According to MGGAC, Ti3Pd3Si2Ge in P-6 has a D(E) averaged from about 0.2 eV below to about 0.2 eV above E$_F$ of 0.439 states/eV per atom. According to MACE-MPA-0 (machine-learned potential), HfCoGe in Pnma (+2.4% biaxial strain in the (001) plane, other dimensions held) has a strain-induced change in total energy of 18.52 meV/atom and a half-trace of the in-plane stress tensor (compression negative) of 7.599 GPa. According to PET-MAD-S 1.6 (machine-learned potential), Lu6Zn4CdSi in Cmmm has a bulk modulus B of 67 GPa. At the r2SCANh level, SrAl2P2 in P63/mmc shows a cell volume per atom of 23 Å³/atom. At the GGA-PBEsol level, TiPdGe in Pnma shows a reflectance at 589 nm of 55.15 %, a n(589 nm) of 3.291, a 589 nm extinction coefficient of 3.308, a n(193 nm) of 1.523 and a 193 nm extinction coefficient of 1.984. In the lab, Ti2Rh (phase not stated) at ambient pressure shows a band gap of 0 eV (a metal, no gap). According to HSE06, Ti$_2$Rh in I4/mmm (at 5 GPa) has a calculated bandgap of 0.0 eV. According to BEEF-vdW, MnPdNi$_4$ in F-43m (spins up-up-down-down) has a D(E) averaged from about 0.4 eV below to about 0.4 eV above E$_F$ of 1.457 states/eV per atom, a maximum spin magnetic moment on a single atom of 3.924 μ_B and a relative total energy (ferromagnetic start = 0) of 73.55 meV per Mn atom. According to HSE06, Co$_4$Ga$_3$Ge in R-3m (remark: doubtful) has a formation energy of -0.1 eV atom⁻¹. At the PET-OMAD-S (machine-learned potential) level, Cs$_4$CdZnGe$_2$ in C2/m (+3% biaxial strain in the (001) plane) shows a cell volume per atom of 39 Å³/atom. According to GGA-PBEsol, Zr$_2$InGe in P4/mmm (on the lattice of Ti2InGe) has a D(E) averaged from about 0.2 eV below to about 0.2 eV above E$_F$ of 0.346 states/eV per atom and a mean Fermi velocity ⟨v$_F$⟩ of 6.378 10⁵ m/s. At the MACE-MPA-0 (machine-learned potential) level, LuNiSi in I41md shows a cell volume per atom of 17 Å³/atom. According to rev-vdW-DF2, Sn$_2$STe in R-3m has a cell volume per atom of 28 Å³/atom. According to r2SCAN+rVV10, NiTeBr in R3m (on the lattice of RhTeBr) has a calculated bandgap of 0.0 eV. At the rev-vdW-DF2 level, Pb$_3$CdSe$_4$ in Amm2 (at 2 GPa) shows a cell volume per atom of 26 Å³/atom. According to GGA-PBEsol, VRh$_2$ in I4/mmm (remark: without LO-TO splitting) has a highest Γ-point phonon frequency of 291 cm-1. At the HSE06 level, Ag3Ge in Pm-3m shows a D(E) averaged from about 0.4 eV below to about 0.4 eV above E$_F$ of 0.273 states/eV per atom. According to r²SCAN, sodium hydrogen selenide in P2$_1$/m (+0.75% shear strain between [001] and [010]) has a calculated direct band gap of 3.202 eV. According to GGA-PBEsol, TaPt$_2$S$_2$Se$_4$ in P3m1 (+2% uniaxial strain along [11-20]) has a D(E) averaged from about 0.2 eV below to about 0.2 eV above E$_F$ of 0.279 states/eV per atom. According to GGA-PBEsol, MgHgS$_2$ in P3m1 has a cell volume per atom of 24 Å³/atom. At the PET-OMat-S (machine-learned potential) level, Cu$_2$CdTiTe$_4$ in I-42m shows a bulk modulus B of 47 GPa. At the PET-OMat-S (machine-learned potential) level, Ca2BO3F in R-3c (remark: without LO-TO splitting) shows a highest Γ-point phonon frequency of 1185 cm-1. At the SCAN+rVV10 level, La4Se3 in R-3m shows a D(E) averaged from about 0.2 eV below to about 0.2 eV above E$_F$ of 0.850 states/eV per atom. According to r²SCAN, ZrTiSi$_2$Se$_2$ in P4mm has a c$_{11}$ of 242.8 GPa, a c$_{12}$ of 61.54 GPa, a c$_{13}$ of 58.34 GPa, a c$_{33}$ of 22.22 GPa and a c$_{44}$ of 68.97 GPa. At the r²SCAN level, PdAg$_2$Se in Cmcm (-1.5% biaxial strain in the (001) plane) shows a cell volume per atom of 18 Å³/atom. At the PBEsol+D3(BJ) level, Ca$_2$PbI$_6$ in P-31m (remark: doubtful) shows an electron effective mass m* of 0.55 m_e. According to GGA-PBEsol, K$_2$TiBr$_4$I$_2$ in C2/m has a cell volume per atom of 33 Å³/atom. According to HSE06, PtPdHgIn in Pmmm has a calculated bandgap of 0.0 eV. At the WC level, Zn5SeTe4 in I-4 shows an electron effective mass m* of 0.08 m_e. According to PET-OMat-S (machine-learned potential), Co$_3$Ge in Pm-3m has a G$_{Hill}$ of 51.98 GPa, an aggregate Young's modulus Y (VRH) of 141.4 GPa, a c$_{11}$ of 197.3 GPa, a c$_{12}$ of 154.3 GPa, a c$_{44}$ of 92.46 GPa and a Poisson's ratio from the Hill-averaged bulk and shear moduli of 0.360. At the HSE06+BSE level, SnCl2F in I4/mmm shows an E$_b$ (lowest direct exciton) of 0.867 eV and an energy of the lowest optically active exciton of 2.441 eV. According to PET-OMat-S (machine-learned potential), MgIn$_2$AlSn$_2$ in Ibam has a cell volume per atom of 26 Å³/atom. At the GGA-PBEsol level, InGa$_2$Al$_2$P$_5$ in C222 (remark: doubtful: it relaxed to a cell whose proportions differ from the given one's by over 8%) shows a cell volume per atom of 21 Å³/atom.